Calculated properties

We ran PBEsol+SOC on A15 V<sub>3</sub>Au (remark: doubtful: the average over energy may be far from the value at the Fermi level itself, and can even change the other way) and found that its average DOS within approximately ±0.2 eV of the Fermi level is 1.788 states/eV per atom.

We ran PBEsol on Mn<sub>4</sub>Fe<sub>2</sub>GeSi [P-4m2, No. 115] (at 16 GPa) and found that its average DOS within approximately ±0.2 eV of the Fermi level is 0.361 states/eV per atom, its spin polarization near the Fermi level is 56.73 % and its largest atomic spin magnetic moment is 2.185 Bohr magnetons.

We ran WC on Heusler TiRu<sub>2</sub>Sn [Fm-3m, No. 225] and found that its average DOS within approximately ±0.2 eV of the Fermi level is 0.174 states/eV per atom and its mean Fermi velocity ⟨v<sub>F</sub>⟩ is 2.018 10⁵ m/s.

We ran PBEsol on La<sub>2</sub>AuAl<sub>7</sub> intermetallic [P4mm, No. 99] (remark: doubtful: the average over energy may be far from the value at the Fermi level itself, and can even change the other way) and found that its average DOS within approximately ±0.2 eV of the Fermi level is 0.399 states/eV per atom.

When MnCoS<sub>2</sub> (manganese cobalt sulfide) [P-4m2, No. 115] is calculated with SOGGA, the average DOS within approximately ±0.2 eV of the Fermi level is 0.686 states/eV per atom and the mean Fermi velocity ⟨v<sub>F</sub>⟩ is 2.192 10⁵ m/s.

We ran r2SCAN on Hf<sub>4</sub>Fe intermetallic [I4/m, No. 87] (at 6 GPa) and found that its average DOS within approximately ±0.2 eV of the Fermi level is 0.916 states/eV per atom, its spin polarization near the Fermi level is 1.56 % and its largest atomic spin magnetic moment is 1.120 Bohr magnetons.

When β-LiAl [Fd-3m, No. 227] is calculated with BLYP, the average DOS within approximately ±0.2 eV of the Fermi level is 0.179 states/eV per atom and the mean Fermi velocity ⟨v<sub>F</sub>⟩ is 5.158 10⁵ m/s.

When TiNbO<sub>4</sub> (titanium niobium oxide) [Cmmm, No. 65] is calculated with HSE06 (remark: doubtful: the run may have ended in a false, metastable or unconverged electronic or spin state), the average DOS within approximately ±0.2 eV of the Fermi level is 0.315 states/eV per atom.

We ran LDA on ScZrNi2 [P4/mmm] and found that its average DOS within approximately ±0.2 eV of the Fermi level is 0.962 states/eV per atom and its mean Fermi velocity ⟨v<sub>F</sub>⟩ is 3.882 10⁵ m/s.

We ran AM05 on TiIrNiGe (titanium iridium nickel germanide) [I-4m2, No. 119] and found that its average DOS within approximately ±0.2 eV of the Fermi level is 0.904 states/eV per atom and its mean Fermi velocity ⟨v<sub>F</sub>⟩ is 2.137 10⁵ m/s.

When Zr<sub>4</sub>PtGa intermetallic [I422, No. 97] is calculated with PBEsol, the average DOS within approximately ±0.2 eV of the Fermi level is 1.002 states/eV per atom, the Hill shear modulus is 26.45 GPa, the Hill-averaged Young's modulus is 74.40 GPa, the elastic constant C<sub>11</sub> is 179.3 GPa, the elastic constant C<sub>12</sub> is 111.1 GPa and the elastic constant C<sub>13</sub> is 113.0 GPa.

When MoSi2-type Au<sub>2</sub>Al (+3% biaxial strain in the (110) plane) is calculated with PBEsol, the average DOS within approximately ±0.2 eV of the Fermi level is 0.224 states/eV per atom, the mean Fermi velocity ⟨v<sub>F</sub>⟩ is 11.86 10⁵ m/s and the average in-plane stress (tensile positive) is 3.924 GPa.

When YPtAuAg intermetallic [I-4m2, No. 119] (-0.5% uniaxial strain along [001]) is calculated with MS-PBEl, the average DOS within approximately ±0.2 eV of the Fermi level is 0.404 states/eV per atom, the mean Fermi velocity ⟨v<sub>F</sub>⟩ is 5.452 10⁵ m/s, the strain energy is 0.176 meV atom⁻¹ and the applied uniaxial stress (σ > 0 for tension) is -0.515 GPa.

When Sn<sub>3</sub>Si<sub>6</sub>C [Imm2, No. 44] is calculated with PBEsol, the average DOS within approximately ±0.2 eV of the Fermi level is 0.134 states/eV per atom, the Hill shear modulus is 41.13 GPa, the Hill-averaged Young's modulus is 105.4 GPa, the Poisson's ratio (Voigt–Reuss–Hill average) is 0.281, the H<sub>V</sub> (empirical estimate) is 6.211 GPa and the longitudinal wave velocity of the polycrystalline aggregate is 5.712 km s⁻¹.

We ran LDA on PdNi<sub>5</sub> intermetallic [Cmmm, No. 65] and found that its average DOS within approximately ±0.2 eV of the Fermi level is 1.759 states/eV per atom, its spin polarization near the Fermi level is -78.19 % and its largest atomic spin magnetic moment is 0.653 Bohr magnetons.

When PtLiAgSb [F-43m] is calculated with HSE06, the average DOS within approximately ±0.2 eV of the Fermi level is 0.241 states/eV per atom, the mean Fermi velocity ⟨v<sub>F</sub>⟩ is 10.25 10⁵ m/s, the elastic constant C<sub>11</sub> is 101.1 GPa, the elastic constant C<sub>12</sub> is 105.2 GPa and the elastic constant C<sub>44</sub> is 38.15 GPa.